DFT results

ordered AgInTe₁.₅S₀.₅ (space group C2, monoclinic), F_{S} center, in the growth limit that most favours this defect
functional: r2SCAN+rVV10 with HSE06 band edges
formation energy (charge +1, Fermi level at VBM): 0.72 eV
formation energy (charge -1, Fermi level at VBM): 2.34 eV